Computed values

## tetragonal GaZnTaSi (space group I-4m2, no. 119)
DFT-PBEsol results
bulk elastic modulus: 151 GPa

## FrRbKNaOBr2 (space group Imm2)
PET-MAD-S 1.6+D3(BJ) (machine-learned potential) results
bulk elastic modulus: 16 GPa

## hexagonal In2MgP2 (space group P63/mmc, no. 194)
PET-OMat-S (machine-learned potential) results
bulk elastic modulus: 54 GPa

## Hf2RuPd (space group Fm-3m)
DFT-PBEsol results
bulk elastic modulus: 189 GPa

## ZnLaScCd (space group F-43m)
PET-OMat-S (machine-learned potential) results
bulk elastic modulus: 52 GPa

## trigonal ordered ZnSe0.125Te0.875 (space group P3m1, no. 156)
Stillinger-Weber (force field) results
bulk elastic modulus: 56 GPa

## HfSiC2 (space group P3m1)
DFT-PBEsol results
bulk elastic modulus: 170 GPa

## trigonal TiCu2As2 (space group P-3m1, no. 164)
MACE-MPA-0 (machine-learned potential) results
bulk elastic modulus: 100 GPa

## trigonal Au2KRbSe2 (space group P-3m1, no. 164)
PET-OMat-S+D3(BJ) (machine-learned potential) results
bulk elastic modulus: 38 GPa

## monoclinic Mg4PbTe2SSe2 (space group Cm, no. 8)
PET-OMAD-S (machine-learned potential) results
bulk elastic modulus: 53 GPa

## Co2Cu2Al (space group I4/mmm)
DFT-r2SCAN results
remark: doubtful: it relaxed to a cell whose proportions differ from the given one's by over 8%
bulk elastic modulus: 159 GPa

## MgNi2B2 (space group I4/mmm)
DFT-PBEsol results
bulk elastic modulus: 196 GPa

## cubic ZnScMg2 (space group F-43m, no. 216)
DFT-PBEsol results
bulk elastic modulus: 56 GPa

## orthorhombic Ga2Al2Sb3P (space group Cmm2, no. 35)
PET-OMat-S (machine-learned potential) results
bulk elastic modulus: 52 GPa

## monoclinic InKCs2I4 (space group P2/m, no. 10)
PET-OMat-S+D3(BJ) (machine-learned potential) results
bulk elastic modulus: 11 GPa

## tetragonal CoV2 (space group I4/mcm, no. 140)
DFT-PBEsol results
bulk elastic modulus: 225 GPa

## WNi2 (space group Cmcm)
DFT-PBEsol results
bulk elastic modulus: 281 GPa

## monoclinic Zn6Te5S (space group Cm, no. 8)
rVV10 results
bulk elastic modulus: 26 GPa

## monoclinic TiMoZr2Si4 (space group Pm, no. 6)
DFT-PBEsol results
bulk elastic modulus: 166 GPa

## monoclinic TiNbSiGe3 (space group C2, no. 5)
DFT-PBEsol results
bulk elastic modulus: 147 GPa

## CuPtAl2 (space group Cmmm)
DFT-HSE06 results
bulk elastic modulus: 163 GPa

## monoclinic PbHgCs2S4 (space group C2, no. 5)
PET-OMat-S (machine-learned potential) results
bulk elastic modulus: 18 GPa

## tetragonal PdLaAs (space group I41md, no. 109)
SevenNet-0 (machine-learned potential) results
bulk elastic modulus: 92 GPa

## tetragonal SnMgK2S4 (space group I-42m, no. 121)
DFT-PBEsol results
bulk elastic modulus: 26 GPa

## tetragonal TaScY (space group I4mm, no. 107)
DFT-PBEsol results
bulk elastic modulus: 69 GPa

## In2SeS (space group R3m)
rev-vdW-DF2 results
bulk elastic modulus: 27 GPa

## orthorhombic GaAu3Sr2 (space group Pmm2, no. 25)
PET-OMat-S (machine-learned potential) results
bulk elastic modulus: 48 GPa

## MnFe2Sn (space group Fm-3m)
DFT-PBEsol results
remark: not the ground state
bulk elastic modulus: 203 GPa

## MgIn4As4Se (space group R3m)
PET-OMAD-S+D3(BJ) (machine-learned potential) results
bulk elastic modulus: 55 GPa

## rhombohedral BiCa2SbO6 (space group R-3, no. 148)
DFT-PBEsol results
bulk elastic modulus: 125 GPa

## monoclinic MoVSi3Ge (space group Cm, no. 8)
DFT-PBEsol results
bulk elastic modulus: 191 GPa

## trigonal V3TiC2P2 (space group P3m1, no. 156)
DFT-HSE06 results
bulk elastic modulus: 244 GPa